We ran PBEsol on a neutral vacant Nb site in TiNbCN (space group P4/mmm) (supercell size: 32 atoms) and found that its mean outward displacement of first-shell atoms from the defect site is -0.001 Å and its displacement d_max of the most displaced host atom is 0.079 Å.
When a neutral Ga vacancy (site 4 of 4) in In2Ga4PSb5 (space group Pm) (24-atom cell) is calculated with PBE, the mean outward displacement of first-shell atoms from the defect site is -0.226 Å and the displacement d_max of the most displaced host atom is 0.615 Å.
When a neutral vacant Cu site (6-fold site) in Ba₂YCu₃O₈ (space group P4/mmm) (supercell size: 28 atoms) is calculated with r2SCAN, the mean outward displacement of first-shell atoms from the defect site is 0.167 Å and the displacement d_max of the most displaced host atom is 0.280 Å.
We ran PBEsol on a neutral P antisite on the Sb site in ordered InP₀.₅Sb₀.₅ (space group P4̄m2) (supercell size: 32 atoms) and found that its mean outward displacement of first-shell atoms from the defect site is -0.195 Å and its displacement d_max of the most displaced host atom is 0.196 Å.
When a neutral vacant Te site (site 4 of 4) in BiSb₃Se₂Te₄ (space group Cm) (supercell size: 30 atoms) is calculated with PBE+D3(BJ), the mean outward displacement of first-shell atoms from the defect site is -0.156 Å and the displacement d_max of the most displaced host atom is 0.240 Å.
We ran PBE on a neutral Ga antisite on the Al site in ordered InGa₀.₅Al₀.₅O₃ (space group R3) (supercell size: 40 atoms) and found that its mean outward displacement of first-shell atoms from the defect site is 0.057 Å and its displacement d_max of the most displaced host atom is 0.069 Å.
When a neutral vacant Si site in ordered Si₀.₅Ge₀.₅ (space group Pmma) (-1.2% equibiaxial strain in (100) ∥ cubic {110}, supercell size: 32 atoms) is calculated with PBEsol, the mean outward displacement of first-shell atoms from the defect site is -0.397 Å and the displacement d_max of the most displaced host atom is 0.492 Å.
We ran PBEsol on a neutral Hg antisite on the S site in wurtzite HgS (supercell size: 36 atoms) and found that its mean outward displacement of first-shell atoms from the defect site is 0.256 Å and its displacement d_max of the most displaced host atom is 0.310 Å.
We ran PBEsol on a neutral N vacancy (site 3 of 4) in GeSi2N4 (space group P21/m) (28-atom cell) and found that its mean outward displacement of first-shell atoms from the defect site is -0.072 Å and its displacement d_max of the most displaced host atom is 0.228 Å.
We ran PBEsol on a neutral vacant Br site (site 1 of 2) in CsBrF₄ (space group Immm) (supercell size: 24 atoms) and found that its mean outward displacement of first-shell atoms from the defect site is -0.013 Å and its displacement d_max of the most displaced host atom is 0.490 Å.
When a neutral In-on-Ga antisite in GaInO3 (space group R32) (40-atom cell) is calculated with r2SCAN, the mean outward displacement of first-shell atoms from the defect site is 0.117 Å and the displacement d_max of the most displaced host atom is 0.159 Å.
We ran PBEsol on a neutral Hg antisite on the Bi site in K₂Hg₂BiSb (space group P6̄m2) (supercell size: 24 atoms) and found that its mean outward displacement of first-shell atoms from the defect site is -0.045 Å and its displacement d_max of the most displaced host atom is 0.062 Å.
We ran r2SCAN on a neutral vacant Si site (next to 6 Hf and 2 Si) in ZrSi2-type HfSi₂ (supercell size: 30 atoms) and found that its mean outward displacement of first-shell atoms from the defect site is -0.051 Å and its displacement d_max of the most displaced host atom is 0.300 Å.
We ran PBE on a neutral vacant N site (site 3 of 4) in GaY₃N₄ (space group P3m1) (supercell size: 32 atoms) and found that its mean outward displacement of first-shell atoms from the defect site is 0.067 Å and its displacement d_max of the most displaced host atom is 0.121 Å.
When a neutral C-on-N antisite in Nb2CN (space group R-3m) (28-atom cell) is calculated with r2SCAN, the mean outward displacement of first-shell atoms from the defect site is -0.045 Å and the displacement d_max of the most displaced host atom is 0.047 Å.
When a neutral Cd-on-S antisite (site 1 of 4) in CdZn3S4 (space group P3m1) (32-atom cell) is calculated with PBE, the mean outward displacement of first-shell atoms from the defect site is 0.221 Å and the displacement d_max of the most displaced host atom is 0.410 Å.
When a neutral vacant S site (site 1 of 2) in Pb₃Sn₃S₃Te₂Se (space group Cm) (supercell size: 36 atoms) is calculated with PBEsol, the mean outward displacement of first-shell atoms from the defect site is -0.094 Å and the displacement d_max of the most displaced host atom is 0.218 Å.
When a neutral vacant Ti site in ordered Hf₀.₅Ti₀.₅W₂ (space group F4̄3m) (supercell size: 24 atoms) is calculated with PBE, the mean outward displacement of first-shell atoms from the defect site is 0.006 Å and the displacement d_max of the most displaced host atom is 0.009 Å.
When a neutral Zr vacancy in Zr2Ga (space group I4/mcm) (24-atom cell) is calculated with PBE, the mean outward displacement of first-shell atoms from the defect site is -0.044 Å and the displacement d_max of the most displaced host atom is 0.906 Å.
When a neutral vacant Hf site in Hf₂S (space group P6₃/mmc) (supercell size: 24 atoms) is calculated with PBE, the mean outward displacement of first-shell atoms from the defect site is 0.005 Å and the displacement d_max of the most displaced host atom is 0.058 Å.
When a neutral Al vacancy (10-fold site) in BaFe2Al9 (space group P6/mmm) (24-atom cell) is calculated with PBEsol, the mean outward displacement of first-shell atoms from the defect site is 0.005 Å and the displacement d_max of the most displaced host atom is 0.080 Å.
When a neutral vacant Al site in CdInAlO₄ (space group Imma) (supercell size: 28 atoms) is calculated with PBEsol, the mean outward displacement of first-shell atoms from the defect site is 0.340 Å and the displacement d_max of the most displaced host atom is 0.382 Å.
We ran PBEsol on a neutral vacant Ga site (site 1 of 3) in Ga₃Al₃P₂As₄ (space group P3m1) (supercell size: 36 atoms) and found that its mean outward displacement of first-shell atoms from the defect site is -0.324 Å and its displacement d_max of the most displaced host atom is 0.361 Å.
We ran PBEsol on a neutral vacant Fe site in FeNi₃B₄ (space group Pm) (supercell size: 32 atoms) and found that its mean outward displacement of first-shell atoms from the defect site is 0.005 Å and its displacement d_max of the most displaced host atom is 0.112 Å.